{"compound": "RbPN2", "space_group": "I4/mcm", "method": "r2SCAN", "atomic volume [A^3/atom]": 20.8}
{"compound": "ordered HgS0.75Te0.25", "space_group": "No. 31", "method": "optB88-vdW", "atomic volume [A^3/atom]": 28.0}
{"compound": "ordered CdS0.2Te0.8", "space_group": "No. 82", "method": "PBEsol", "remark": "without LO-TO splitting", "highest phonon wavenumber at q = 0 (without LO–TO splitting) [cm^-1]": 256}
{"compound": "Rb2PtSe2", "space_group": "No. 71", "system": "(100)-plane biaxial strain: +3.6%", "method": "r2SCAN", "static k value": 9.7}
{"compound": "Pb4SnTe5", "space_group": "No. 12", "lab value": "Pb0.8Sn0.2Te (alloy, Fm-3m): band gap = 0.21 eV (300 K, p-type, near-surface region, from extrapolation of capacitance curve, electrolyte capacitance-voltage)", "method": "r2SCAN", "calculated band-gap energy [eV]": 0.83}
{"compound": "MgZn2Se2Te", "space_group": "No. 8", "method": "GLLB-SC", "calculated minimum direct band gap [eV]": 2.558}
{"compound": "Na2HgBr2Cl2", "space_group": "Cmmm", "method": "SCAN", "atomic volume [A^3/atom]": 26.4}
{"compound": "BaMn2Sn2", "space_group": "No. 139", "method": "HSE06", "net magnetic moment μ [μ_B/atom]": 0.00}